Computed values

Ti5PdSb2 [I4/mcm], (100) surface, 10.4 Å film | SG4 (remark: doubtful: it includes the strain energy of another functional's geometry) | surface energy: 1.70 J/m2
URhIn [P-62m, no. 189], (10-10) surface, film 6.2 angstroms in thickness | PBEsol+SOC | work function: 3.28 eV
O1-NiO2, chromium dopant on a nickel site, site fraction 1/9 | r²SCAN+rVV10 | net spin moment of the cell: 2 μB | largest spin moment on one atom: 1.739 μB
Nb4WSe10 [Cm, no. 8], neutral selenium vacancy (site 3 of 10), 45-atom host supercell | r²SCAN+rVV10 | mean outward shift of the defect site's first shell of neighbours: 0.037 Å | largest shift of a host atom: 0.141 Å
CaCuPtO4 [Imma, no. 74], neutral platinum vacancy, 28-atom host supercell | WC (remark: doubtful: the moment doesn't fit the electron count, so bands are partly filled on this k-mesh) | net spin moment of the cell: 1.168 μB | largest spin moment on one atom: 0.153 μB
Nb3S4 [P6_3/m, no. 176], lithium dopant on a niobium site, site fraction 1/12 | r2SCAN | lattice constant a: 9.595 Å | lattice constant c: 3.420 Å | mean distance from the doped site to its 8 nearest neighbours: 2.695 Å | change in volume per atom: 1.027 %
Hf2CrIn [P4/mmm, no. 123], (110) surface, film 11.5 angstroms in thickness | HSE06 (remark: doubtful) | work function: 4.36 eV
Sn2Ge3C [Imm2], (100) surface, 7.8 Å film | r2SCAN | surface energy: 0.65 J/m2
Ba6ScPbO2 [Fm-3m, no. 225] | r2SCAN | bulk modulus: 32 GPa
TiSnPtS6 [Cm, no. 8], neutral sulfur vacancy (next to 2 Pt and 1 Ti), 27-atom host supercell | HSE06 | computed widest gap near the Fermi level: 0.866 eV | computed gap between filled and empty levels: 0.866 eV
HfGeO4 [I4_1/amd, no. 141], indium dopant on a germanium site, site fraction 1/8 | r2SCAN | net spin moment of the cell: 1 μB | largest spin moment on one atom: 0.129 μB
SrMg2ScAu4 [R-3m], neutral Au-on-Mg antisite, 32-atom cell, from the pure elements | LDA (remark: doubtful: it includes the strain energy of another functional's geometry) | formation energy: 0.58 eV
K2NaNbSe4 [I-42m, no. 121], (100) surface, film 8.0 angstroms in thickness | HISS (remark: doubtful: the cells may differ in a second way, such as a distortion that only some of them made, so their differences needn't come from the stated change) | computed smallest direct gap: 2.954 eV
Ta2NbSb [P4_2/mmc, no. 131], neutral niobium vacancy, 32-atom host supercell | HSE06 | density of states within about 0.4 eV of the Fermi level: 0.422 states/eV per atom
Sr2BiF2 [I4/mmm] | r2SCAN | density of states within about 0.2 eV of the Fermi level: 0.143 states/eV per atom
Mg5NiO6 [C2/m] | PBEsol+DMFT | largest lasting moment of a d shell in the paramagnet: 1.883 μB | largest instantaneous moment of a d shell: 1.913 μB